Be$_{4}$Al$_{5}$B$_{11}$O$_{28}$ (space group P1, #1) / r2SCAN meta-GGA / energy of formation: -2.84 eV per atom
GaOCl (gallium oxychloride) (space group Pca2$_{1}$, #29) / HSE06 hybrid DFT / calculated least direct gap: 4.34 eV
Hg2AsCl2 (space group C2/m) / r²SCAN+rVV10 / energy of formation: -0.60 eV per atom
Cs$_{2}$CaI$_{4}$ (space group I4/mmm, #139) / r²SCAN+rVV10 / density: 3.87 g/cm³ / energy above competing phases: 28 meV/atom / cohesive energy: 3.18 eV/atom